Computed values

formula, system, functional, remark, minimum bond distance r_min(Rh–Rh) [angstrom], Rh-Rh bond length (max) [angstrom], Rh–F(ads) bond length [angstrom]
adsorbate-free Rh (111) facet, "surface Rh atom (bonded to 9 Rh, and to F of the adsorbate; level with the adsorbate-free surface's top heavy atom; one of 8 alike) beside reacted ClF3 (split into Cl (on Rh) and 3 × F (on Rh)), coverage = 1.01/nm2", r2SCAN+rVV10, other products may be lower, 2.58, 2.73, 2.19